Within HSE06 ΔSCF on r²SCAN+rVV10 geometries, a surface Hf atom (bonded to 6 O, and to O of the adsorbate; 0.9 Å below the adsorbate-free surface's top heavy atom; one of 3 alike) beside intact adsorbed Mo(CO)6 on bare, unpassivated (-111) surface of the monoclinic polymorph of HfO2 (θ = 0.76 nm⁻²) (remark: its lab check passed, but had no case like this; less sure for a transition metal in a compound) is found to have a core-level Hf 4f7/2 binding-energy shift (relative to the substrate's own line) of 0.09 eV.